First-principles data

With r2SCAN, we obtain for La3Pt4Al7 [C2/m] a ratio of absorption cross-section to particle volume for a small sphere suspended in water at wavelengths of 400 to 700 nm of 19 μm²/μm³ and a ratio of absorption cross-section to particle volume for a small sphere suspended in water at wavelengths of 700 to 1350 nm of 4.3 μm²/μm³.